Simulation summary

- monoclinic Ga₂O₃, Pb_Ga, charge 0, spin 1/2, on the Ga site with 6 O at a mean 2.00 Å, about Cs symmetry, nucleus: O with 3 Ga at 1.87 to 2.07 Å and 1 Pb at 2.28 Å, 2.28 Å from the atom with the most spin: HSE06 (remark: this charge is never the stable one) atomic p spin population ρp (PAW sphere) 0.070 electrons
- alpha-Al₂O₃ [R3̄c, #167], nearest-neighbor La_Al–Oᵢ pair, charge +1, spin 1/2, about C1 symmetry, nucleus: O with 4 Al at 1.86 to 2.02 Å, 2.34 Å from the atom with the most spin: HSE06 atomic p spin population ρp (PAW sphere) 0.079 electrons
- hexagonal BN, nearest-neighbor Be_B–Si_B pair, at the measured lattice, charge +1, spin 1/2, about C1 symmetry, nucleus: N with 3 B at 1.42 to 1.45 Å, 2.45 Å from the atom with the most spin: HSE06 atomic p spin population ρp (PAW sphere) 0.037 electrons
- zincite (ZnO), nearest-neighbor Ag_Zn–Li_Zn pair, charge -1, spin 1/2, about Cs symmetry, nucleus: O with 2 Zn at 1.92 Å, 1 Ag at 2.02 Å and 1 Li at 2.09 Å, 2.02 Å from the atom with the most spin: HSE06 atomic p spin population ρp (PAW sphere) 0.218 electrons
- monoclinic HfO₂, nearest-neighbor Ba_Hf–Nb_Hf pair, charge 0, spin 1/2, about C1 symmetry, nucleus: O with 3 Hf at 2.05 to 2.12 Å, 2.66 Å from the atom with the most spin: HSE06 (remark: this charge is never the stable one) atomic p spin population ρp (PAW sphere) 0.019 electrons
- w-AlN, nearest-neighbor O_N–Ti_Al pair, charge +1, spin 1/2, about Cs symmetry, nucleus: N with 3 Al at 1.88 to 1.89 Å and 1 Ti at 2.07 Å, 2.07 Å from the atom with the most spin: HSE06 atomic p spin population ρp (PAW sphere) 0.004 electrons
- zircon-type ZrSiO₄, nearest-neighbor La_Zr–v_O pair, charge -2, spin 1/2, about Cs symmetry, nucleus: O with 1 Si at 1.61 Å, 1 Zr at 2.08 Å and 1 La at 2.60 Å, 4.67 Å from the atom with the most spin: HSE06 atomic p spin population ρp (PAW sphere) 0.002 electrons
- wurtzite GaN, nearest-neighbor Be_Ga–In_Ga pair, charge 0, spin 1/2, about C1 symmetry, nucleus: Be with 3 N at 1.68 to 1.72 Å, part of the defect, 2.67 Å from the atom with the most spin: HSE06 atomic p spin population ρp (PAW sphere) -0.002 electrons